crystal & system & method & remark & IAO partial charge on Si in the ground state [e] \\
\hline
model structure 2 for the SiO$_{2}$-on-Si(001) system & Si atom (bonded to 1 H at 1.48 Å, 2 O at 1.64 to 1.65 Å and 1 Si at 2.45 Å; 0.9 Å into the amorphous SiO2 from the interface) in a stack & HSE06 & one small model of the interface & 1.17 \\